Calculated properties

r2SCAN+rVV10 predicts that the band of the rock of NH2 bonded to two Mo (mixed with the twist of NH2 bonded to two Mo; 2 modes per cell) at the reacting site after the step N2H4 → NH2* + NH2* (N2H4 dissociates at its N-N bond) on bare Mo(110) surface (1.1 nm² per periodic cell) (remark: not checked against measurements; the product may have lower forms) has a per-cell infrared absorption intensity for light polarized normal to the surface of 0.1 km/mol. r2SCAN gives interstitial H in amorphous In-W oxide (In:W = 14:1) (mean over sites, Fermi level at the conduction band minimum, against ½H2) (remark: a learned potential made the glass; not checked against measurements; single trapped electrons weren't searched, and may be lower in hybrids; some of its traps are shallow in r2SCAN, and may ionise in a larger cell) a formation energy of the defect in the -1 charge state of 0.90 eV. PBEsol ΔSCF on r2SCAN+rVV10 geometries predicts that an F atom (bonded to C; one of 2 alike) of intact adsorbed CHF3 on pristine monoclinic HfO$_2$(-111) (adsorbed at a surface density of 0.76 × 10¹⁴ per cm²) (remark: its lab check passed, but had no case like this) has a F 1s binding energy (referenced to the vacuum level of the adsorbate-free surface, calibrated to one measured line) of 694.11 eV. HSE06 on r2SCAN geometries predicts that beryllium interstitial at the P-core 90-degree Shockley partial in InP [F-43m] (Burgers vector 1/6⟨112⟩, line along ⟨110⟩, glide plane (111), core structure: glide set, with the double-period reconstruction, one defect per 16.7 Å of line) (remark: the same calculation in r2SCAN missed its lab check in Si) has a defect–dislocation binding energy at E$_F$ = E$_V$ + 0.55 eV, positive for attraction of 0.88 eV and a defect–dislocation binding energy at E$_F$ = E$_V$ + 1.35 eV, positive for attraction of 3.66 eV. ωB97M-V/SMD//B3LYP-D4 with 12 explicit outer waters predicts that the aqueous [Ce(C$_2$O$_4$)$_2$(OH)(H$_2$O)$_4$]²⁻ ion (capped square antiprismatic, doublet, ligand bound by 4 carboxyl O; ligand, in any protonation state: oxalate) has a combined IAO charge of all outer-sphere H2O molecules of -0.39 e. r2SCAN+rVV10 gives a gain peak (mostly the symmetric C-H stretch of CH2 bonded to C and O) in the infrared difference spectrum (after less before, reacting groups only, field normal to the surface, 20 cm-1 line width) of the step O-H* + Si(OEt)4 → O-Si(OEt)3* + EtOH on amorphous InGaZnO$_4$ with 6.9 OH/nm² (1.2 nm² per periodic cell) (remark: such values missed their lab check in r2SCAN+rVV10; one small patch, and a learned potential made the glass; the product may have lower forms) a harmonic normal-mode frequency of 3009 cm^-1. r2SCAN+rVV10 gives the band of the In-O stretch of O bonded to Hf and three In (mixed with the In-O stretch of O bonded to Hf and two In; symmetric Hf-Cl stretch of Cl bonded to Hf; one mode per cell) at the reacting site after the step HfCl4 → HfCl3* + Cl* on bare (111) surface of bixbyite In$_2$O$_3$ (1.8 nm² per periodic cell) (remark: not checked against measurements; the product may have lower forms; less sure, as it couples to atoms that were held) a per-cell infrared absorption intensity for light polarized normal to the surface of 14 km/mol. r2SCAN+rVV10 predicts that the reaction N-H* + Ni(acac)2 → N-Ni(acac)* + Hacac (first ligand exchange) on β-Si$_3$N$_4$(0001) surface with 6.0 NH$_2$/nm² and 6.0 NH/nm² (in-plane supercell area 1.50 nm²) has a r(Ni-N), bond formed, in the product geometry of 1.85 Å.